ZnLa3O [Cmcm, #63], spin-orbit: if heavy by phonons alone in r²SCAN, at 300 K -> r2SCAN electron-phonon resistivity at 300 K, SOC-corrected where applicable 108.92 μΩ·cm, electron mean free path λ at 300 K (r2SCAN, with any SOC correction) 2.1 nm
GaPtSr2 [Amm2, #38], spin-orbit: if heavy by the Boltzmann equation for a metal (on r²SCAN's electron-phonon coupling, with PBEsol's spin-orbit correction) -> r2SCAN electron-phonon resistivity at 300 K, SOC-corrected where applicable 32.57 μΩ·cm, intrinsic (phonon-limited) resistivity along the easy transport direction at 300 K 19.20 μΩ·cm, resistivity anisotropy ρ_max/ρ_min 4.89, electron mean free path λ at 300 K (r2SCAN, with any SOC correction) 6.9 nm, electron Drude lifetime τD at T = 300 K from r2SCAN, with spin–orbit correction if any 11.2 fs, ρ(300 K) for 8 nm × 8 nm wire (r2SCAN, SOC-corrected where applicable) 26.6 μΩ·cm
VW3 [Immm], spin-orbit: if heavy by the Boltzmann equation for a metal (on r²SCAN's electron-phonon coupling, with PBEsol's spin-orbit correction) -> r2SCAN electron-phonon resistivity at 300 K, SOC-corrected where applicable 5.09 μΩ·cm, intrinsic (phonon-limited) resistivity along the easy transport direction at 300 K 4.76 μΩ·cm, resistivity anisotropy ρ_max/ρ_min 1.17, electron mean free path λ at 300 K (r2SCAN, with any SOC correction) 22.7 nm, electron Drude lifetime τD at T = 300 K from r2SCAN, with spin–orbit correction if any 25.3 fs, ρ(300 K) for 8 nm × 8 nm wire (r2SCAN, SOC-corrected where applicable) 18.1 μΩ·cm
RuTa4 [R-3m, #166], spin-orbit: if heavy by the Boltzmann equation for a metal (on r²SCAN's electron-phonon coupling, with PBEsol's spin-orbit correction) -> r2SCAN electron-phonon resistivity at 300 K, SOC-corrected where applicable 12.91 μΩ·cm, ρph(300 K) along the best-conducting direction (r2SCAN, SOC-corrected where applicable) 11.67 μΩ·cm, resistivity along the most resistive direction divided by that along the least resistive (r²SCAN, any spin-orbit correction included) 1.41, electron mean free path λ at 300 K (r2SCAN, with any SOC correction) 10.7 nm, Drude scattering time τ at 300 K 14.87 fs, ρ(300 K) for 8 nm × 8 nm wire (r2SCAN, SOC-corrected where applicable) 25.0 μΩ·cm
Mo7Ta [C2/m, #12], spin-orbit: if heavy by the Boltzmann equation for a metal (on r²SCAN's electron-phonon coupling, with PBEsol's spin-orbit correction) -> r2SCAN electron-phonon resistivity at 300 K, SOC-corrected where applicable 5.55 μΩ·cm, intrinsic (phonon-limited) resistivity along the easy transport direction at 300 K 5.39 μΩ·cm, resistivity anisotropy ρ_max/ρ_min 1.08, electron mean free path λ at 300 K (r2SCAN, with any SOC correction) 15.7 nm, electron Drude lifetime τD at T = 300 K from r2SCAN, with spin–orbit correction if any 15.7 fs, ρ(300 K) for 8 nm × 8 nm wire (r2SCAN, SOC-corrected where applicable) 12.2 μΩ·cm
Ti3InN2 [P6_3/mmc, #194], spin-orbit: if heavy by phonons alone in r²SCAN, at 300 K -> r2SCAN electron-phonon resistivity at 300 K, SOC-corrected where applicable 77.07 μΩ·cm, electron mean free path λ at 300 K (r2SCAN, with any SOC correction) 2.6 nm
Sc2AsSe [C2/m, #12], spin-orbit: if heavy by phonons alone in r²SCAN, at 300 K -> r2SCAN electron-phonon resistivity at 300 K, SOC-corrected where applicable 19.72 μΩ·cm, electron mean free path λ at 300 K (r2SCAN, with any SOC correction) 8.3 nm
AlNd3Ge3 [Cmcm, #63], spin-orbit: if heavy by phonons alone in r²SCAN, at 300 K -> r2SCAN electron-phonon resistivity at 300 K, SOC-corrected where applicable 89.85 μΩ·cm, electron mean free path λ at 300 K (r2SCAN, with any SOC correction) 3.8 nm
Hf3SiN2 [P6_3/mmc, #194], spin-orbit: if heavy by the Boltzmann equation for a metal (on r²SCAN's electron-phonon coupling, with PBEsol's spin-orbit correction) -> r2SCAN electron-phonon resistivity at 300 K, SOC-corrected where applicable 36.64 μΩ·cm, intrinsic (phonon-limited) resistivity along the easy transport direction at 300 K 36.62 μΩ·cm, resistivity anisotropy ρ_max/ρ_min 1.00, electron mean free path λ at 300 K (r2SCAN, with any SOC correction) 4.7 nm, electron Drude lifetime τD at T = 300 K from r2SCAN, with spin–orbit correction if any 7.4 fs, ρ(300 K) for 8 nm × 8 nm wire (r2SCAN, SOC-corrected where applicable) 51.5 μΩ·cm
Rh5Nb2 [Cmmm, #65], spin-orbit: if heavy by phonons alone in r²SCAN, at 300 K -> r2SCAN electron-phonon resistivity at 300 K, SOC-corrected where applicable 20.46 μΩ·cm, electron mean free path λ at 300 K (r2SCAN, with any SOC correction) 8.1 nm
Nb2ScC3 [P-3m1, #164], spin-orbit: if heavy by phonons alone in r²SCAN, at 300 K -> r2SCAN electron-phonon resistivity at 300 K, SOC-corrected where applicable 35.95 μΩ·cm, electron mean free path λ at 300 K (r2SCAN, with any SOC correction) 4.0 nm
InY4Se3 [R-3m, #166], spin-orbit: if heavy by phonons alone in r²SCAN, at 300 K -> r2SCAN electron-phonon resistivity at 300 K, SOC-corrected where applicable 70.93 μΩ·cm, electron mean free path λ at 300 K (r2SCAN, with any SOC correction) 3.3 nm
Nb2HfC2 [R-3m, #166], spin-orbit: if heavy by the Boltzmann equation for a metal (on r²SCAN's electron-phonon coupling, with PBEsol's spin-orbit correction) -> r2SCAN electron-phonon resistivity at 300 K, SOC-corrected where applicable 17.83 μΩ·cm, ρph(300 K) along the best-conducting direction (r2SCAN, SOC-corrected where applicable) 16.87 μΩ·cm, resistivity along the most resistive direction divided by that along the least resistive (r²SCAN, any spin-orbit correction included) 1.19, electron mean free path λ at 300 K (r2SCAN, with any SOC correction) 13.3 nm, electron Drude lifetime τD at T = 300 K from r2SCAN, with spin–orbit correction if any 21.1 fs, ρ(300 K) for 8 nm × 8 nm wire (r2SCAN, SOC-corrected where applicable) 41.1 μΩ·cm
In2Cd2Pt3 [R-3m, #166], spin-orbit: if heavy by the Boltzmann equation for a metal (on r²SCAN's electron-phonon coupling, with PBEsol's spin-orbit correction) -> r2SCAN electron-phonon resistivity at 300 K, SOC-corrected where applicable 10.60 μΩ·cm, ρph(300 K) along the best-conducting direction (r2SCAN, SOC-corrected where applicable) 8.39 μΩ·cm, resistivity along the most resistive direction divided by that along the least resistive (r²SCAN, any spin-orbit correction included) 2.67, electron mean free path λ at 300 K (r2SCAN, with any SOC correction) 16.9 nm, Drude scattering time τ at 300 K 17.5 fs, ρ(300 K) for 8 nm × 8 nm wire (r2SCAN, SOC-corrected where applicable) 20.9 μΩ·cm
AuSb [P6_3/mmc, #194], spin-orbit: if heavy by the Boltzmann equation for a metal (on r²SCAN's electron-phonon coupling, with PBEsol's spin-orbit correction) -> r2SCAN electron-phonon resistivity at 300 K, SOC-corrected where applicable 20.20 μΩ·cm, ρph(300 K) along the best-conducting direction (r2SCAN, SOC-corrected where applicable) 20.07 μΩ·cm, resistivity along the most resistive direction divided by that along the least resistive (r²SCAN, any spin-orbit correction included) 1.02, electron mean free path λ at 300 K (r2SCAN, with any SOC correction) 5.6 nm, Drude scattering time τ at 300 K 4.59 fs, ρ(300 K) for 8 nm × 8 nm wire (r2SCAN, SOC-corrected where applicable) 33.9 μΩ·cm
Ta2N [P-3m1, #164], spin-orbit: if heavy by the Boltzmann equation for a metal (on r²SCAN's electron-phonon coupling, with PBEsol's spin-orbit correction) -> r2SCAN electron-phonon resistivity at 300 K, SOC-corrected where applicable 19.30 μΩ·cm, ρph(300 K) along the best-conducting direction (r2SCAN, SOC-corrected where applicable) 13.52 μΩ·cm, resistivity along the most resistive direction divided by that along the least resistive (r²SCAN, any spin-orbit correction included) 1.82, electron mean free path λ at 300 K (r2SCAN, with any SOC correction) 5.5 nm, electron Drude lifetime τD at T = 300 K from r2SCAN, with spin–orbit correction if any 6.7 fs, ρ(300 K) for 8 nm × 8 nm wire (r2SCAN, SOC-corrected where applicable) 22.5 μΩ·cm